* Nb4MoCN4 [No. 156]: hybrid DFT (HSE06) density of states within about 0.4 eV of the Fermi level 0.115 states/eV per atom